According to optB88-vdW on rev-vdW-DF2 geometries, an ordered monolayer of the phosphonic acid C8H19O3P (R-PO(OH)2 → RPO3H* + ½ H2, R = octyl) on unmodified copper (100) (Γ = 4.51 molecules nm⁻², 2/cell) (remark: not checked against measurements; noisy by about 0.05 eV) has a bare-substrate work function of 4.83 eV.